DFT results

Compound	Theory	Density of states within about 0.4 eV of the Fermi level [states/eV per atom]
beta′-Mg₉Si₅	HISS	0.028